According to GGA-PBEsol, cubic titanium dioxide (TiO2) (Fm-3m, cubic) (in the HfO2 lattice) has a mean nearest-neighbour distance of 2.184 angstrom and a mean Ti-site bond distance (CN = 8) of 2.184 angstrom.

At the PET-MAD-S 1.6+D3(BJ) (machine-learned potential) level, cubic perovskite cesium calcium chloride ((110)-plane biaxial strain: -1.5%) (remark: without LO-TO splitting) shows a highest optical phonon frequency at Γ of 312 1/cm.

According to GW (G₀W₀@PBE), trigonal ordered Ge0.25Si0.75C (P3m1, trigonal) has a calculated bandgap of 1.98 eV.

At the GGA-PBE level, tetragonal HgZn2Sn3P6 (P-4m2, tetragonal) ((001)-plane biaxial strain: +1.5%) shows an a-axis lattice constant of 4.147 angstrom, a cell parameter along the c axis of 17.15 angstrom, a crystal density of 4.918 g/cm^3, a mean nearest-neighbour distance of 2.494 angstrom, a distance from tin to the closest atom in its first coordination shell of 2.568 angstrom and a d_max from Sn to its first coordination shell of 2.574 angstrom.

According to LDA, orthorhombic AuAg2In3 (Amm2, orthorhombic) (-1% strain applied along the [100] axis) has a d_max from Au to its first coordination shell of 3.296 angstrom and an average Poisson strain of 0.538 %.

At the GGA-PBE level, cubic ordered Ba0.5Sr0.5TiO3 (Fm-3m, cubic) ((001)-plane biaxial strain: -1.5%) shows a crystal density of 5.575 g/cm^3, a mean nearest-neighbour distance of 2.135 angstrom, a distance from strontium to the closest atom in its first coordination shell of 2.775 angstrom, a d_max from Sr to its first coordination shell of 2.812 angstrom and a strain along the (001) plane normal of 1.095 %.

According to GGA-PBEsol, PbHfS3 (Pnma) (-1.5% uniaxial strain along [010], other dimensions held) has an energy difference ΔE with respect to the unstrained lattice of 1.952 meV per atom and a tension-positive uniaxial stress of -1.752 GPa.

According to GGA-PBEsol, γ-copper(I) bromide ((111)-plane biaxial strain: -1%) has a calculated lowest direct band-gap energy E_dir of 0.427 eV. In the lab, unstrained CuBr (zinc blende, F-43m) shows a band gap of 2.91 eV (300 K).

At the GGA-PBEsol level, monoclinic In5AlN6 (Cm, monoclinic) (+1.5% strain applied along the [100] axis) shows a cell volume per atom of 14.7 Å³ per atom.

At the RPBE level, rhombohedral ordered Hf0.4Ti0.6O2 (R-3m, rhombohedral) shows a ΔHf of -2.88 eV/atom.

At the GGA-PBE level, monoclinic La2Mn3Ir3Ge4 (P2/m, monoclinic) ((001)-plane biaxial strain: -0.75%) shows a DOS within ~0.4 eV of EF of 0.576 states/eV per atom, a spin polarisation of the electronic states near the Fermi level of -39.19 % and a maximum local spin moment of 2.962 μB.

According to r2SCAN+rVV10, Sr2ZrGeO6 (Amm2) has a directionally averaged hole effective mass (harmonic mean) of 1.480 m0.

At the GGA-PBE level, monoclinic InGa5PAs5 (Cm, monoclinic) shows a ΔHf of -0.31 eV/atom.

According to GGA-PBEsol, cubic Co2NiSn (Fm-3m, cubic) (remark: without LO-TO splitting) has a highest optical phonon frequency at Γ of 249 1/cm.

According to GGA-PBE, orthorhombic SrHgOTe (Cmcm, orthorhombic) has a cell volume per atom of 29.4 Å³ per atom.

According to GGA-PBEsol, monoclinic InGaO3 (Cm, monoclinic) (+2% strain applied along the [001] axis) (remark: doubtful) has a calculated lowest direct band-gap energy E_dir of 1.238 eV. Experimentally, unstrained InGaO3 (β-Ga2O3 type, C2/m) has a band gap of 3.3 eV (approximate).

According to LDA, trigonal WReS3Te (P3m1, trigonal) has a DOS within ~0.2 eV of EF of 0.488 states/eV per atom and a maximum local spin moment of 0.001 μB.

At the rev-vdW-DF2 level, trigonal Ge2V2Te5 (P-3m1, trigonal) shows a magnetic moment of 0.46 μB/atom.

At the GGA-PBE level, monoclinic MgLa2TiO6 (P21/c, monoclinic) ((001)-plane biaxial strain: -1.5%) shows an energy difference ΔE with respect to the unstrained lattice of 4.981 meV per atom and a mean biaxial stress (tension positive) of -4.109 GPa.

At the GGA-PBEsol level, rhombohedral LaAgO2 (R-3m, rhombohedral) shows a cell volume per atom of 18.9 Å³ per atom.

At the PET-OMat-S (machine-learned potential) level, tetragonal CuAl4 (I4/mmm, tetragonal) shows a cell volume per atom of 15.2 Å³ per atom.

At the r²SCAN level, LuAlNb2O8 (Cm) shows a ΔHf of -3.20 eV/atom.

According to GGA-PBEsol, monoclinic ordered Y3In0.5Al0.5N4 (C2/m, monoclinic) (+1.5% strain applied along the [100] axis) has a d_max from Al to its first coordination shell of 2.259 angstrom and an average Poisson strain of -0.307 %.

According to GGA-PBE, orthorhombic ordered Ge0.875Si0.125 (Pmm2, orthorhombic) ((100)-plane biaxial strain: +1.5%) has a cell volume per atom of 24.2 Å³ per atom.